Simulation summary

* C9H6N2O2S (P-1): HSE06 theoretical VBM–CBM gap 2.97 eV
* silver hollandite (AgMn₄O₈): r²SCAN+U theoretical VBM–CBM gap 0.00 eV
* ThPb (I41/amd): HSE06 theoretical VBM–CBM gap 0.00 eV
* monoclinic Gd(OH)Se (#11): HSE06 theoretical VBM–CBM gap 3.12 eV
* cubic Rb₄NaNp₃O₁₂ (#229): HSE06 theoretical VBM–CBM gap 2.91 eV
* orthorhombic Cs₂Se (#62): HSE06 theoretical VBM–CBM gap 2.91 eV
* La12Ni5Zn (Immm): r2SCAN theoretical VBM–CBM gap 0.00 eV
* Zr2Mn3Sn (P63/mmc): r2SCAN theoretical VBM–CBM gap 0.00 eV
* orthorhombic Y(CN₂)F (#63): HSE06 theoretical VBM–CBM gap 4.08 eV
* monoclinic Rb₂KEuF₆ (#14): HSE06 theoretical VBM–CBM gap 5.31 eV
* tetragonal La₅Si₃N (#140): HSE06 theoretical VBM–CBM gap 0.00 eV
* tetragonal Fe₂CuGa (#123): HSE06 theoretical VBM–CBM gap 0.00 eV